Within r²SCAN+D4, GeAsSe (Pnna) is found to have a shear modulus G of 16 GPa and a modulus of elasticity in tension of 40 GPa.
Within r²SCAN, with independent particles, Dy₃PbB (Pm3̄m) (gap: HSE06, wavelength: 384, period: 106, width: 32, height: 158) is found to have a film refractive index at 384 nm of 3.64 and an imaginary part of the film's refractive index at 384 nm of 2.76.
Within linear response in r²SCAN, TiVTc₂ (P4/mmm) is found to have an electron-phonon coupling constant λ of 0.41.
Within HSE06 with spin-orbit coupling where it matters, at 300 K, Si₄BC₄P (R3m) is found to have a valence-band DOS effective mass md* from HSE06 of 1.39 m₀.